Simulation summary

Formula	Symmetry	Case	Method	Remark	Electron affinity [eV]
HgPb$_{2}$S$_{2}$I$_{2}$(0 1 0) surface	C2/m	8.9 Å film	DFT (r2SCAN)	-	3.48
Bi$_{4}$In$_{2}$Ba$_{3}$(0 1 0) surface	C2/m	7.4 Å film	optB88-vdW	-	3.28
In6TeS3Se2	Cm	sheet, 2 layers	PBE0@PBE	doubtful	4.19
HgCa$_{2}$Br$_{6}$	C2/m	free-standing 2D crystal, 3 layers	DFT-LDA	-	5.43
In$_{2}$PAs(1 0 0) surface	Pca2$_{1}$	3.6 Å film	DFT (r2SCAN)	-	3.58
Ag2SnTe3	Cmc21	(100) surface, 20.2 Å film	HISS	-	4.25
AlAgO$_{2}$(10-10) surface	P6$_{3}$/mmc	5.0 Å film	DFT (PBEsol)	-	3.94
SnLa$_{2}$MgO$_{6}$(11-20) surface	R-3	5.7 Å film	DFT (r2SCAN)	-	2.78
ZnSrAsF(1 0 0) surface	P4/nmm	8.1 Å film	vdW-DF-C09	-	2.30
Sb$_{2}$Te$_{3}$	P-3m1	free-standing 2D crystal, 1 layer	SCAN+rVV10	-	4.32
Ag2HfCl6	P-31m	sheet, 3 layers	r2SCAN+rVV10	-	4.11
PbFCl-type YSF(1 0 0) surface	-	14.9 Å film	SG4	-	3.83